Computed values

Compound & Space group & System & Method & Remark & Result \\
\hline
Cd$_{3}$SeS$_{2}$ & No. 36 & - & DFT-r2SCAN & - & calculated VBM–CBM gap 1.43 eV \\
ordered Sc$_{0.6}$Ga$_{0.4}$N (110) surface & No. 139 & 8.8 Å slab & DFT-PBE & doubtful: it includes the strain energy of another functional's geometry & surface energy σ 0.98 J m-2 \\
LaScNb$_{2}$O$_{8}$ & No. 5 & - & DFT (LDA) & - & formation enthalpy -3.40 eV/atom \\
titanium(II) sulfide (11$\bar{2}$0) surface & No. 187 & 6.4 Å slab & PW91 & - & density of states N(E) averaged over approximately E$_{F}$ ± 0.2 eV 0.876 states/eV per atom \\
ordered AlSb$_{0.5}$As$_{0.5}$ & No. 115 & - & LAK & - & maximum phonon frequency at Γ (simulation cell) 377.5 cm⁻¹; formation energy referenced to the F$\bar{4}$3m phases of AlAs and AlSb 45.30 meV per atom \\
Nb2C & P-3m1 & N substituting for C, 25% N & DFT-PBEsol & - & density of states N(E) averaged over approximately E$_{F}$ ± 0.4 eV 0.456 states/eV per atom \\
NbMoS$_{3}$Se & No. 156 & - & PBE+D3(BJ) & - & density of states N(E) averaged over approximately E$_{F}$ ± 0.4 eV 0.363 states/eV per atom \\
SnPbSi$_{2}$Ge$_{4}$ & No. 6 & - & DFT-PBE & - & formation enthalpy 0.16 eV/atom \\